DFT results

formula & space group & functional & result \\
\hline
W31CoN48 & No. 8 & DFT (r2SCAN) & shear modulus 190 GPa; modulus of elasticity in tension 463 GPa \\
NiFeAs2 & No. 51 & DFT (r2SCAN) & largest site-resolved magnetic moment 2.38 μ_B; spontaneous magnetization 0.00 T; absolute value of the spin polarization at EF 0.00 %; energy of the lowest non-ferromagnetic order relative to the ferromagnetic state -24 meV per magnetic atom \\